Calculated properties

[HSE06] tetragonal EuKNaNbO5 (101) surface [P4/nmm, No. 129], top layer half a layer of Na, then 2 O, from the bulk band edges: ionisation energy = 5.48 eV
[HSE06] monoclinic Mg5CrS6 (magnesium chromium sulfide) [C2/m, No. 12], (111) facet, top layer Mg2S2, then MgCrS2, from the bulk band edges: ionisation energy = 4.52 eV
[r2SCAN] Ge2MgO7Sr2 melilite (101) surface, top layer O (out of GeO), then Sr, O, O, Ge (out of GeO) and O, from the bulk band edges: ionisation energy = 6.53 eV
[r2SCAN] rhombohedral Ba2O6TeZn (0001) surface [R-3m, No. 166], top layer half a layer of Zn, then Ba, from the bulk band edges: ionisation energy = 4.91 eV
[HSE06] orthorhombic ZnInCrS4 (zinc indium chromium sulfide) [Imma, No. 74], (110) facet, top layer half a layer of Zn, then S, from the bulk band edges: ionisation energy = 6.58 eV
[HSE06] monoclinic GeLiO5Ta (110) surface [C2/c, No. 15], top layer Ge, then LiO2, from the bulk band edges: ionisation energy = 8.44 eV
[r2SCAN] trigonal NaTb(SO4)2·H2O (11-20) surface [P3_121, No. 152], top layer 2 H, then O (out of 3 O) and 2 O, from the bulk band edges (remark: 4f levels left out): ionisation energy = 7.52 eV
[HSE06] ErZnAsO [P4/nmm], (101) surface, ending in As over ZnO, from the bulk band edges (remark: 4f levels left out): ionisation energy = 5.11 eV
[r²SCAN+rVV10] orthorhombic C2H7N4NaO2 (011) surface [Pnma, No. 62], top layer H, then H3N, from the bulk band edges: ionisation energy = 6.40 eV
[r2SCAN] orthorhombic barium difluoride (011) surface [Pnma, No. 62], top layer F, then F and Ba, from the bulk band edges: ionisation energy = 7.91 eV
[HSE06] TlBaVO4 [Pnma], (100) surface, ending in Tl over 3 O (out of VO3), V (out of VO3) and Ba2O2, from the bulk band edges: ionisation energy = 6.93 eV
[HSE06] Rb2Pt(CN)4 [Imma], (101) surface, ending in N over Rb, from the bulk band edges: ionisation energy = 6.69 eV
[r²SCAN+rVV10] orthorhombic CsCaI3 [Pnma], (100) surface, ending in 2 I over Cs, from the bulk band edges: ionisation energy = 7.02 eV
[r2SCAN] LaSi2P6 [Cmc21], (130) surface, ending in P over P and 3 P, from the bulk band edges: ionisation energy = 5.04 eV
[r2SCAN] MgIrF6 [R-3], (10-11) surface, ending in half a plane of Mg over F, from the bulk band edges: ionisation energy = 7.45 eV
[r2SCAN] tetragonal Sr2BiGaO6 (strontium bismuth gallium oxide) [I4/m, No. 87], (101) facet, top layer half a layer of Ga, then O, from the bulk band edges: ionisation energy = 5.56 eV
[r2SCAN] tetragonal ZnBe3O4 (zinc beryllium oxide) [I-42m, No. 121], (103) facet, top layer half a layer of O, then Zn, from the bulk band edges: ionisation energy = 6.83 eV
[HSE06] rhombohedral ordered GeTe0.25Se0.75 (11-20) surface [R3m, No. 160], top layer half a layer of Ge2Se2, then Ge2TeSe, from the bulk band edges: ionisation energy = 4.49 eV
[r2SCAN] chalcopyrite copper gallium selenide (102) surface, top layer CuGaSe2, then CuGaSe2, from the bulk band edges: ionisation energy = 5.03 eV
[r²SCAN+rVV10] monoclinic ordered SnTe0.5Se1.5 (20-1) surface [Pm, No. 6], top layer Se, then Te, from the bulk band edges: ionisation energy = 5.39 eV
[HSE06] Zn2Sn2AsP3 [C2], (110) surface, ending in half a plane of Zn over P, from the bulk band edges: ionisation energy = 5.29 eV
[r2SCAN] monoclinic BrCdS2Sb (101) surface [C2/m, No. 12], top layer S, then S and Br, from the bulk band edges: ionisation energy = 6.38 eV
[HSE06] rhombohedral silver bismuth disulfide (0001) surface [R-3m, No. 166], top layer half a layer of Ag, then S, from the bulk band edges: ionisation energy = 4.79 eV
[HSE06] monoclinic Ba2O11Te2V2 (001) surface [P2_1/m, No. 11], top layer O, then V, 2 O, O, BaO and 2 Te, from the bulk band edges: ionisation energy = 8.79 eV